Calculated properties

Calculations on the band of the bend of OH bonded to Si (mixed with the Si-O stretch of OH bonded to Si; motion of the slab's own bonds; 2 modes per cell) at the reacting site before the step O-H* + Mo(NMe2)4 → O-Mo(NMe2)3* + HNMe2 on α-cristobalite SiO2(101) with 4.9 single silanols per nm² (1.6 nm² cell) with rev-vdW-DF2 (remark: such values missed their lab check in r2SCAN+rVV10) yield a mean harmonic wavenumber weighted by IR intensity of 976 cm-1.